Crystal; Symmetry; System; Method; E_form [eV]
ordered AlAs0.5Sb0.5; R3m, No. 160; neutral Sb antisite on the As site, 28-site supercell, all Δμ = 0 relative to the elemental phases; SevenNet-0 (machine-learned potential); 0.57